FeRe2N3 (P4/mmm) was studied in r2SCAN, where its bulk modulus K equals 324 GPa. Within r2SCAN+U, tetragonal KTi2F7 (I4/mmm) is found to have a G-modulus of 34 GPa and a Young's modulus of elasticity of 84 GPa. Zr2CuSi (Pmc21) was studied in r2SCAN, where its total magnetic moment per atom equals 0.0 μB/atom. monoclinic Nb2WO8 (Cm) was studied in r2SCAN, where its crystal density equals 5.37 g cm⁻³, its decomposition energy (negative if stable) equals 12 meV/atom and its cohesive energy (E_coh) equals 6.63 eV per atom.